Calculated properties

evGW0@r2SCAN gives HgCd3Te4 in Pmm2 a calculated direct gap Eg,dir of 1.025 eV. Experimentally, Cd0.75Hg0.25Te (alloy, F-43m) has an optical gap of 1.03 eV (film, electrodeposited, annealed at 300 C, optical absorption).
r²SCAN gives AlNi6Te2 in I4mm a unit cell dimension a of 3.703 Å, a c-axis length of 18.81 Å, a ρ of 8.169 g cm⁻³ and a mean nearest-neighbour (NN) spacing of 2.485 Å.
N12 gives TlFeRuTa in F-43m a lowest optical phonon frequency at Γ (imaginary shown as negative) of 130.8 cm⁻¹.
r²SCAN gives ZrGeO4 in P-4m2 (remark: doubtful) a ΔHf of -2.54 eV/atom.